| compound | symmetry | system | functional | remark | result |
|---|---|---|---|---|---|
| monoclinic PbBrI | P2_1/m | +2% (100) biaxial strain, out-of-plane dimension fixed | rVV10 | - | lowest optical-branch frequency at the BZ center (negative for an imaginary mode) 15.14 cm^-1 |
| MgAl2TiO6 | R3 | -3.6% uniaxial strain along [0001] | HSE06 | - | lowest optical-branch frequency at the BZ center (negative for an imaginary mode) 263.1 cm^-1 |
| orthorhombic SrCu2O3 | Cmmm | - | BLYP | - | lowest optical-branch frequency at the BZ center (negative for an imaginary mode) 40.86 cm^-1 |
| tetragonal ReAg8 | I4/mmm | in the RePt8 lattice | r2SCAN | - | lowest optical-branch frequency at the BZ center (negative for an imaginary mode) 117.1 cm^-1 |
| monoclinic CdSnO3 | P2_1/m | - | r2SCAN | - | lowest optical-branch frequency at the BZ center (negative for an imaginary mode) 54.32 cm^-1; average high-frequency dielectric constant 3.998; mean long-wavelength refractive index 2.000 |
| CaCu2Zn2 | I4/mmm | - | r2SCAN | - | lowest optical-branch frequency at the BZ center (negative for an imaginary mode) 97.06 cm^-1 |
| YCo2P2 | I4/mmm | - | r2SCAN | - | lowest optical-branch frequency at the BZ center (negative for an imaginary mode) 164.7 cm^-1 |
| hexagonal LuCuSi | P6_3mc | - | PET-OMat-S (machine-learned potential) | - | lowest optical-branch frequency at the BZ center (negative for an imaginary mode) 94.62 cm^-1 |
| monoclinic ordered Ba0.5Ca0.5SnTe2 | P2/m | - | PET-OMAD-S (machine-learned potential) | - | lowest optical-branch frequency at the BZ center (negative for an imaginary mode) 41.32 cm^-1 |
| Pt2Pd3 | I4/mmm | +0.5% biaxial strain in the (110) plane | SevenNet-l3i5 (machine-learned potential) | - | lowest optical-branch frequency at the BZ center (negative for an imaginary mode) 60.45 cm^-1 |
| monoclinic Sn7Se2Te5 | C2/m | [100], [010] shear strain component = +1.5% | r2SCAN | doubtful: differences from other cells or methods may come from unequal k-meshes, smearings or other settings | lowest optical-branch frequency at the BZ center (negative for an imaginary mode) -57.76 cm^-1 |
| trigonal ordered In0.5Al0.5P0.25As0.75 | P3m1 | - | r2SCAN | - | lowest optical-branch frequency at the BZ center (negative for an imaginary mode) 38.84 cm^-1; lattice thermal conductivity at 300 K, averaged over x, y and z 16.61 W m⁻¹ K⁻¹; κ_L (⊥ c, 300 K) 19.42 W m⁻¹ K⁻¹; c-axis κ_lat at 300 K 10.99 W m⁻¹ K⁻¹; lattice thermal conductivity (κ_xx + κ_yy + κ_zz)/3 at 300 K with one isotope per element 16.63 W m⁻¹ K⁻¹ |
| trigonal ordered In0.25Ga0.75P0.75Sb0.25 | P3m1 | -1.6% isotropic strain within the (11-20) plane | PET-OMat-S (machine-learned potential) | - | lowest optical-branch frequency at the BZ center (negative for an imaginary mode) 34.42 cm^-1 |
| trigonal SrPbCu2As2 | P-3m1 | in the SrBaCu2As2 lattice | r2SCAN | - | lowest optical-branch frequency at the BZ center (negative for an imaginary mode) 28.72 cm^-1 |
| triclinic WSeCl4 | P-1 | in the WSCl4 lattice | HSE06+D3(BJ) | - | lowest optical-branch frequency at the BZ center (negative for an imaginary mode) 42.77 cm^-1 |
| rhombohedral Sc2ZnHfO6 | R3 | - | r2SCAN | - | lowest optical-branch frequency at the BZ center (negative for an imaginary mode) 108.0 cm^-1; average high-frequency dielectric constant 4.357; mean long-wavelength refractive index 2.087; birefringence Δn (n_e − n_o) -0.073 |